We ran DFT-PBE on ordered Sn0.5Ge0.5O2 [Cmmm] and found that its modulus of rigidity (Hill average) is 98.89 GPa and its Young's modulus (Voigt–Reuss–Hill average) is 252.4 GPa.
We ran PET-OMat-S+D3(BJ) (machine-learned potential) on BiSbTe3 [P2/m] and found that its modulus of rigidity (Hill average) is 16.44 GPa, its Young's modulus (Voigt–Reuss–Hill average) is 42.82 GPa, its max. Γ phonon freq. (computed cell) is 153.3 cm-1, its Poisson's ratio νH in the Hill approximation is 0.302, its polycrystalline longitudinal elastic wave velocity vl is 2.842 km/s and its transverse elastic wave velocity in the polycrystal is 1.513 km/s.
We ran MACE-MPA-0 (machine-learned potential) on Rb2KAuO (rubidium potassium gold oxide) [P4/mmm] and found that its modulus of rigidity (Hill average) is 9.95 GPa, its Young's modulus (Voigt–Reuss–Hill average) is 24.52 GPa, its max. Γ phonon freq. (computed cell) is 203.1 cm-1, its Poisson's ratio νH in the Hill approximation is 0.232, its polycrystalline longitudinal elastic wave velocity vl is 2.572 km/s and its transverse elastic wave velocity in the polycrystal is 1.519 km/s.
We ran MACE-MPA-0 (machine-learned potential) on BaSrHf2O6 [Cmmm] and found that its modulus of rigidity (Hill average) is 93.98 GPa, its Young's modulus (Voigt–Reuss–Hill average) is 234.2 GPa, its max. Γ phonon freq. (computed cell) is 760.2 cm-1, its Poisson's ratio νH in the Hill approximation is 0.246, its polycrystalline longitudinal elastic wave velocity vl is 5.992 km/s and its transverse elastic wave velocity in the polycrystal is 3.478 km/s.
When ZrHf2SSe5 [Cm] is calculated with r2SCAN+D3(BJ), the modulus of rigidity (Hill average) is 24.46 GPa, the Young's modulus (Voigt–Reuss–Hill average) is 59.37 GPa, the max. Γ phonon freq. (computed cell) is 293.8 cm-1, the mixing enthalpy with respect to Cm Hf3SSe5 and Cm Zr3SSe5 is -0.867 meV atom⁻¹ and the Poisson's ratio νH in the Hill approximation is 0.214.
We ran SevenNet-l3i5 (machine-learned potential) on Ag12Sn3Sb (silver tin antimonide) [Pmm2] and found that its modulus of rigidity (Hill average) is 10.15 GPa, its Young's modulus (Voigt–Reuss–Hill average) is 29.17 GPa and its Poisson's ratio νH in the Hill approximation is 0.438.
We ran DFT-PBE on In2CS [R3m] and found that its modulus of rigidity (Hill average) is 27.99 GPa, its Young's modulus (Voigt–Reuss–Hill average) is 73.18 GPa, its C11 is 123.4 GPa, its C12 is 53.91 GPa, its C13 is 28.30 GPa and its C33 is 107.7 GPa.
When In2AlPAs2 [Pm] is calculated with PET-MAD-S 1.6 (machine-learned potential), the modulus of rigidity (Hill average) is 30.93 GPa, the Young's modulus (Voigt–Reuss–Hill average) is 79.79 GPa and the max. Γ phonon freq. (computed cell) is 409.4 cm-1.
We ran MEAM (force field) on intermetallic MnFeNi2 [I-4m2] (remark: not the ground state) and found that its modulus of rigidity (Hill average) is 60.95 GPa, its Young's modulus (Voigt–Reuss–Hill average) is 163.1 GPa, its C11 is 220.3 GPa, its C12 is 152.3 GPa, its C13 is 134.0 GPa and its C33 is 225.3 GPa.
When ordered In0.5Ga0.5Sb [P3m1] is calculated with PET-OMAD-S (machine-learned potential), the modulus of rigidity (Hill average) is 20.95 GPa, the Young's modulus (Voigt–Reuss–Hill average) is 54.20 GPa, the C11 is 70.84 GPa, the C12 is 31.72 GPa, the C13 is 24.87 GPa and the C33 is 89.82 GPa.
We ran DFT-PBEsol on Zn4HfSnO8 [F-43m] and found that its modulus of rigidity (Hill average) is 48.20 GPa, its Young's modulus (Voigt–Reuss–Hill average) is 132.1 GPa, its max. Γ phonon freq. (computed cell) is 752.2 cm-1, its mixing enthalpy with respect to Fd-3m Zn2SnO4 and Fd-3m Zn2HfO4 is -1.584 meV atom⁻¹, its Poisson's ratio νH in the Hill approximation is 0.370 and its polycrystalline longitudinal elastic wave velocity vl is 5.763 km/s.
We ran PET-OMat-S (machine-learned potential) on Al2InP2As [Imm2] and found that its modulus of rigidity (Hill average) is 38.17 GPa, its Young's modulus (Voigt–Reuss–Hill average) is 96.73 GPa, its Poisson's ratio νH in the Hill approximation is 0.267, its empirically predicted hardness HV is 5.764 GPa, its polycrystalline longitudinal elastic wave velocity vl is 5.760 km/s and its transverse elastic wave velocity in the polycrystal is 3.248 km/s.
We ran Stillinger-Weber (force field) on ordered Cd0.2Hg0.8Te [R3m] and found that its modulus of rigidity (Hill average) is 15.44 GPa, its Young's modulus (Voigt–Reuss–Hill average) is 41.30 GPa, its C11 is 65.03 GPa, its C12 is 32.19 GPa, its C13 is 29.92 GPa and its C33 is 67.20 GPa. Experiment gives Cd0.2Hg0.8Te (alloy, F-43m) a Young's modulus of 48.1 GPa (single crystal, (111) face, Bridgman-grown).
When diamond cubic Si [Fd-3m] is calculated with GFN1-xTB (tight binding), the modulus of rigidity (Hill average) is 47.00 GPa, the Young's modulus (Voigt–Reuss–Hill average) is 118.8 GPa, the C11 is 129.3 GPa, the C12 is 61.38 GPa, the C44 is 58.43 GPa and the Poisson's ratio νH in the Hill approximation is 0.264. Experimentally, it has a shear modulus of 66.6 GPa (isotropic aggregate from single-crystal elastic constants), a Young's modulus of 162 GPa, a C11 of 165.7 GPa (single crystal, 298 K, adiabatic), a C12 of 63.9 GPa (diamond, single crystal, pure), a C44 of 80 GPa (cubic, single crystal, 298 K, adiabatic) and a Poisson's ratio of 0.22 (polycrystal, polysilicon).
We ran GFN1-xTB (tight binding) on Ga10P8SbAs [Pm] and found that its modulus of rigidity (Hill average) is 35.48 GPa, its Young's modulus (Voigt–Reuss–Hill average) is 90.31 GPa, its max. Γ phonon freq. (computed cell) is 342.3 cm-1, its mixing enthalpy with respect to R3m Ga5P4As and R3m Ga5P4Sb is -2.220 meV atom⁻¹, its Poisson's ratio νH in the Hill approximation is 0.273 and its empirically predicted hardness HV is 5.358 GPa.
When ordered Mg0.5Zn0.5O [P-4m2] is calculated with PET-MAD-S 1.6 (machine-learned potential), the modulus of rigidity (Hill average) is 44.84 GPa, the Young's modulus (Voigt–Reuss–Hill average) is 121.0 GPa and the mixing enthalpy with respect to F-43m ZnO and F-43m MgO is -6.073 meV atom⁻¹.
We ran DFT-r2SCAN on ordered Zn0.5Cd0.5O [P4/mmm] and found that its modulus of rigidity (Hill average) is 60.39 GPa, its Young's modulus (Voigt–Reuss–Hill average) is 161.5 GPa, its mixing enthalpy with respect to Fm-3m CdO and Fm-3m ZnO is 116.7 meV atom⁻¹, its Poisson's ratio νH in the Hill approximation is 0.337, its polycrystalline longitudinal elastic wave velocity vl is 5.712 km/s and its transverse elastic wave velocity in the polycrystal is 2.832 km/s.
When intermetallic Eu3Ni4In4 [I-43m] is calculated with PET-OMat-S (machine-learned potential), the modulus of rigidity (Hill average) is 20.62 GPa, the Young's modulus (Voigt–Reuss–Hill average) is 55.89 GPa, the C11 is 81.41 GPa, the C12 is 55.95 GPa, the C44 is 28.48 GPa and the Poisson's ratio νH in the Hill approximation is 0.355.
We ran PBE+D3(BJ) on ordered In0.8Al0.2P [R3m] and found that its modulus of rigidity (Hill average) is 33.17 GPa, its Young's modulus (Voigt–Reuss–Hill average) is 85.70 GPa, its C11 is 119.8 GPa and its C12 is 46.32 GPa.
When Zr2CN [P4/mmm] is calculated with MACE-MPA-0 (machine-learned potential), the modulus of rigidity (Hill average) is 179.7 GPa, the Young's modulus (Voigt–Reuss–Hill average) is 437.0 GPa, the mixing enthalpy with respect to Fm-3m ZrN and Fm-3m ZrC is -62.77 meV atom⁻¹, the Poisson's ratio νH in the Hill approximation is 0.216, the polycrystalline longitudinal elastic wave velocity vl is 8.488 km/s and the transverse elastic wave velocity in the polycrystal is 5.111 km/s.
When Zr2CoNiSi4 (zirconium cobalt nickel silicide) [Pm] is calculated with PET-OMat-S (machine-learned potential), the modulus of rigidity (Hill average) is 66.07 GPa and the Young's modulus (Voigt–Reuss–Hill average) is 169.4 GPa.
We ran DFT-PBE on InCuSSe [Cc] and found that its modulus of rigidity (Hill average) is 23.01 GPa and its Young's modulus (Voigt–Reuss–Hill average) is 61.03 GPa.
When Zn4Li4AsP3 [P-43m] is calculated with PET-OMat-S (machine-learned potential), the modulus of rigidity (Hill average) is 54.38 GPa, the Young's modulus (Voigt–Reuss–Hill average) is 123.7 GPa, the max. Γ phonon freq. (computed cell) is 394.5 cm-1, the mixing enthalpy with respect to F-43m LiZnP and F-43m LiZnAs is 3.987 meV atom⁻¹, the Poisson's ratio νH in the Hill approximation is 0.137 and the polycrystalline longitudinal elastic wave velocity vl is 5.770 km/s.
When ordered InTe0.5Se0.5 [P6_3mc] is calculated with MACE-MPA-0+D3(BJ) (machine-learned potential), the modulus of rigidity (Hill average) is 10.68 GPa, the Young's modulus (Voigt–Reuss–Hill average) is 28.01 GPa, the C11 is 49.79 GPa, the C12 is 19.19 GPa, the C13 is 12.20 GPa and the C33 is 39.18 GPa.